{"compound": "V3NiCo4Si4", "space_group": "Pm", "method": "r²SCAN", "remark": "doubtful", "average distance from the Ni site to its 11 nearest neighbors [Å]": 2.610}
{"compound": "Zr8Ir5RhNi2", "space_group": "Cm", "method": "GGA-PBEsol", "average distance from the Ni site to its 11 nearest neighbors [Å]": 2.839}